{"formula": "adatom of S on free-standing monolayer WS2 (2H) under 2% biaxial compression", "xc": "r2SCAN+rVV10+SOC", "remark": "such values missed their lab check", "transition level above valence band (0/-1) [eV]": 2.08, "transition level below conduction band (0/-1) [eV]": -0.32, "transition level relative to the vacuum level (0/-1) [eV]": -3.58}
{"formula": "rock salt PbS", "case": "Ta interstitial", "xc": "r2SCAN+rVV10 with HSE06 band edges + a hydrogenic model with r2SCAN's band mass", "remark": "a lower state may be missing; spin-orbit coupling matters here, and is left out; less sure for a partly filled d or f shell; this method missed its lab check", "transition level above valence band (+1/0) [eV]": 0.80, "transition level below conduction band (+1/0) [eV]": 0.00}
{"formula": "beta-Si3N4", "sg": "P63/m", "case": "vacancy of N, on the N site with 3 Si neighbours at a mean 1.74 Å, net spin 0 μB at charge -1 and 1 μB at charge -2, in a metastable form at charge -2", "xc": "hybrid DFT (HSE06)", "transition level above valence band (-1/-2) [eV]": 5.05, "transition level below conduction band (-1/-2) [eV]": 0.71}
{"formula": "2H-MoS₂", "sg": "P6₃/mmc, no. 194", "case": "B interstitial", "xc": "DD-RSH-CAM", "remark": "a lower state may be missing; this method missed its lab check", "transition level above valence band (+1/-1) [eV]": 0.55, "transition level below conduction band (+1/-1) [eV]": 0.92}